Simulation summary

gallium(III) nitride, Ge_Ga-V_Ga associate, net magnetization 1 μB (q = -1), 0 μB (q = -2) by HSE06 (remark: such values missed their lab check) -> relaxation energy (charge -1, from the geometry of charge -2) 0.56 eV, Huang Rhys factor (charge -1, from the geometry of charge -2) 13, effective phonon energy (charge -1, along the -1/-2 configuration coordinate) 38 meV, relaxation energy (charge -2, from the geometry of charge -1) 0.66 eV, Huang Rhys factor (charge -2, from the geometry of charge -1) 14, effective phonon energy (charge -2, along the -1/-2 configuration coordinate) 42 meV
non-crystalline In2O3, O atom (bonded to 5 In; 2.77 Å from the defect) at interstitial H (charge -1; as H on metal; nearest metals In at 1.8 Å, In at 2.0 Å, In at 2.9 Å, In at 3.1 Å and In at 3.1 Å) by r2SCAN (remark: not checked against measurements; a learned potential made the glass; usually not the lowest form at this charge; includes a lasting rearrangement of the glass; without the cell's charged background, about 0.2 eV higher per unit of positive charge; with the core hole its sign may differ) -> initial-state O 1s binding-energy shift (relative to its element's mean in the defect-free film) 0.07 eV, initial-state O 1s binding-energy shift (relative to the same atom without the defect) 0.15 eV
La2O3(0001) (hexagonal, hydroxylated, 10.0 OH/nm²), surface O atom (bonded to 2 H and 2 La; donating an H bond to F, donating an H bond to O; 0.2 Å above the adsorbate-free surface's top heavy atom) beside the adsorbed product of the step O-H* + WF6 → O-WF5* + HF, surface coverage 0.83 nm⁻² by PBEsol ΔSCF on r2SCAN+rVV10 geometries (remark: its lab check passed, but had no case like this; one of several forms of this termination; the surface is metastable, as it has a lower form; the substrate's O line converged slowly; the product may have lower forms; a little less sure, as it converged slowly) -> core-level O 1s binding-energy shift (relative to the substrate's own line) 3.73 eV
decomposition of surface-bound MoCl4 to surface-bound MoCl3 and Cl on Mo(110) with 7.1 coadsorbed NH per nm², A = 1.12 nm² by optB88-vdW//rev-vdW-DF2 (remark: the same calculation in rev-vdW-DF2 missed its lab check on clean surfaces' barriers; the layer rearranges into a higher form than its reference, and a lower one may exist; it may split as it lands; the layer has a lower arrangement that the search missed; the search may have missed a lower arrangement of the layer) -> activation barrier from the adsorbed reactant 0.33 eV
slab model of the monoclinic ZrO2 (001) surface (P21/c, free-standing, 6 cation layers), (2×1) surface supercell, unpassivated, 1 Ca_Zr + 1 V_O per 54 Å², dopants in the top cation layer by r2SCAN+rVV10 (remark: not checked against measurements; the k-mesh can miss a band edge) -> ionisation energy (face near the dopants) 6.51 eV, ionisation energy (far face) 7.97 eV, electron affinity (face near the dopants) 2.39 eV, electron affinity (far face) 3.85 eV, calculated band gap (counting any surface states) 4.12 eV
α-cristobalite SiO2(101) with 4.9 single silanols per nm², reaction O-SiH2(NHtBu)* + HCOOH → O-SiH2(O2CH)* + tBuNH2 (co-reactant's ligand exchange; following O-H* + SiH2(NHtBu)2 → O-SiH2(NHtBu)* + tBuNH2; the grafted Si is bonded to one O of the surface), 1.63 nm² cell by r2SCAN+rVV10 (remark: not checked against measurements) -> adsorption energy before reaction (negative if bound) -0.73 eV, reaction energy (from the separated reactants to the separated products) 0.02 eV, reaction energy (from the separated reactants to the separated products, at the best site found) -0.20 eV
cubic trinickel aluminide in Pm-3m, Al lattice sites left vacant at random, 12% of Al sites or 2.9 defects per 100 total sites, initial magnetic moments parallel by PBEsol -> root-mean-square displacement of the atoms from their lattice sites 0.04 Å, largest principal strain against the perfect crystal at equal volume (in any cell, uncertain by up to 2 points) 0.2 %
tetragonal hafnium orthosilicate in I4_1/amd, Zr_i defect, in the lowest-energy configuration along its migration path by PBEsol (remark: a rival form or path lies close; not checked against measurements) -> lowest principal value of the elastic dipole (positive if it expands the crystal) (charge +4, Fermi level at the valence band top) 16.0 eV, middle principal value of the elastic dipole (positive if it expands the crystal) (charge +4, Fermi level at the valence band top) 26.5 eV, highest principal value of the elastic dipole (positive if it expands the crystal) (charge +4, Fermi level at the valence band top) 36.3 eV